According to DD-PBE0 on HSE06 geometries, a substitutional Ge impurity at the Al site adjacent to a substitutional S impurity at the N site (GeAl–SN) in wurtzite aluminum nitride (charge +1, spin 1/2, about Cs symmetry) (remark: this charge is never the stable one) has a net spin on all the Al atoms of 0.17 electrons, a net spin on all the Ge atoms of 0.34 electrons, a net spin on all the N atoms of 0.49 electrons and a net spin on all the S atoms of 0.00 electrons.

According to PBEsol on HSE06 geometries, Cl on O's site next to Ga on Al's site in alpha-Al2O3 (space group R-3c) (charge 0, spin 1/2, about C1 symmetry) (remark: this charge is never the stable one) has a net spin on all the Al atoms of 0.04 electrons, a net spin on all the Cl atoms of 0.05 electrons, a net spin on all the Ga atoms of 0.41 electrons and a net spin on all the O atoms of 0.50 electrons.

According to hybrid DFT (HSE06), a substitutional Al impurity at the Ga site adjacent to a substitutional Fe impurity at the Ga site (AlGa–FeGa) in wurtzite gallium nitride (charge 0, spin 5/2, about C1 symmetry) has a net spin on all the Al atoms of 0.01 electrons, a net spin on all the Fe atoms of 4.14 electrons, a net spin on all the Ga atoms of 0.10 electrons and a net spin on all the N atoms of 0.75 electrons.